| formula | space group | method | result |
|---|---|---|---|
| AgZn₄Al intermetallic | No. 216 | r²SCAN | real relative permittivity (n² − k²) at 633 nm -28; ε″(633 nm) 38 |
| YbBPO₅ | No. 154 | r²SCAN shifted to the HSE06 gap | ordinary-ray index of refraction at a wavelength of 589 nm 1.71; refractive index along the c axis at 589 nm 1.73 |
| Ba₆Bi₂SbI₃ | No. 12 | r²SCAN+rVV10 | volume per atom 45.8 Å³/atom |
| rubidium potassium iron oxide Rb₃KFe₂O₈ | No. 164 | HSE | calculated direct band gap 3.59 eV |